titanium monoaluminide (space group P-3m1); WC; mean density of states in a window of roughly ±0.2 eV centred on E_F: 0.776 states/eV per atom; mean Fermi speed: 3.646 10⁵ m/s
CdZnSeTe (space group Cm), (11-20) biaxial strain ε_∥ = +2.25%, ordered-cell indexing; DFT (PBE); unit-cell parameter a: 7.724 Å; cell parameter along the b axis: 4.303 Å; lattice parameter c: 7.311 Å
YScGeSiO7 (space group P1); DFT (PBE); mean interatomic distance between scandium and its 6 nearest neighbouring atoms: 2.137 Å
indium metal, slab model of the (111) surface, thickness t ≈ 9 Å; DFT (PBEsol) (remark: doubtful); mean density of states in a window of roughly ±0.2 eV centred on E_F: 0.383 states/eV per atom
RhPtNiAl3 (space group C2), Au incorporated on the Ni sublattice (AuNi), 1 of 4 replaced; DFT (PBE) (remark: doubtful: it includes the strain energy of another functional's geometry); energy of substitution: 0.71 eV
θ-aluminium oxide (space group C2/m), neutral O vacancy (VO) (site 3 of 3), 30-atom simulation cell; DFT (PBEsol); mean outward NN displacement Δr around the defect: -0.030 Å; largest atomic shift in the host crystal: 0.203 Å
Sr2MgH6(10-10) surface (space group P-3m1), 9.4 Å thin film; PBE0@PBE; theoretical minimum direct band gap: 3.074 eV
TaN, (10-10) film, about 8 Å thick, with Hf for the outermost Ta; WC; mean density of states in a window of roughly ±0.2 eV centred on E_F: 0.346 states/eV per atom
Fe (space group Fm-3m), (110) surface, 6.0 Å film; PET-OMat-S (machine-learned potential); specific surface energy: 2.67 J/m²; vs experiment: Fe (δ, Im-3m): mean surface energy 2.22 J/m² (high temperature, near melting point)
SnC2SiO8 (space group Imm2); r2SCAN+D3(BJ) (remark: doubtful: it includes the strain energy of another functional's geometry); ΔE_f: -1.74 eV per atom
GaAlN2(11-20) surface (space group P3m1), 4.7 Å thin film; PBE+D3 (remark: doubtful: it includes the strain energy of another functional's geometry); specific surface energy: 2.33 J/m²
TaW2ZrSeS7 (space group Pm); GFN1-xTB (tight binding) (remark: doubtful: it relaxed to a cell whose proportions differ from the given one's by over 8%); V/N: 18.1 Å³ per atom
MnTiSb2 (space group P-3m1); DFT (PBE); ΔE_f: -0.24 eV per atom
ZrGe3Si2N8 (space group Imm2), Ga incorporated on the Ge sublattice (GaGe) (6-fold site), 1 of 6 replaced; DFT (PBE) (remark: doubtful: the moment doesn't fit the electron count, so bands are partly filled on this k-mesh); cell spin magnetic moment: 0.839 Bohr magnetons; maximum site-projected spin moment: 0.119 Bohr magnetons
CdHgSTe (space group P3m1); DFT (PBEsol) (remark: without LO-TO splitting); highest optical phonon frequency at Γ: 242 cm⁻¹
CoNi2Cu (space group Pmm2), (110) surface, 6.0 Å film; WC (remark: doubtful: it includes the strain energy of another functional's geometry); specific surface energy: 2.42 J/m²
HfSi4C5 (space group I-4), neutral C vacancy (VC) (next to 4 Si), 40 atoms per supercell, pure elements as reference; DFT (PBEsol); formation energy E_f: 3.45 eV
B2 iron rhodium; DFT (PBEsol); mean Fermi speed: 3.089 10⁵ m/s; near-E_F spin polarization: -77.81 %; maximum site-projected spin moment: 3.200 Bohr magnetons; vs experiment: ordered moment 3.17 μB (CsCl type, for Fe, ferromagnetic state above 320 K, near-equiatomic)
K4ZnAsP (space group R3m), Li incorporated on the Zn sublattice (LiZn), 1 of 4 replaced; r2SCAN+rVV10 (remark: doubtful); cell spin magnetic moment: 1 Bohr magnetons
WS2, neutral S-on-W antisite in a sheet, 36-atom cell; HSEsol; theoretical highest occupied to lowest unoccupied eigenvalue gap: 0.869 eV
Si3C (space group P-4m2), Ga incorporated on the Si sublattice (GaSi) (next to 4 Si), biaxial ε_∥ = +1.2% on (001), doping level 1/24; DFT (PBEsol); energy of substitution: 0.59 eV
NiFeSb (space group R3m), Au incorporated on the Ni sublattice (AuNi), 1 of 8 replaced; r2SCAN meta-GGA (remark: doubtful); cell spin magnetic moment: 0.084 Bohr magnetons; maximum site-projected spin moment: 3.308 Bohr magnetons
Fe2PtPd (space group I4/mmm), (100) surface, 5.7 Å film; DFT (PBEsol); specific surface energy: 2.33 J/m²
α-lithia(111) surface, 8.0 Å thin film; DFT (PBEsol); ionization potential: 3.98 eV